DFT results

Pb2NiF6 (P-3m1), on the lattice of Ba2NiF6 by MN15 → computed energy band gap 7.1 eV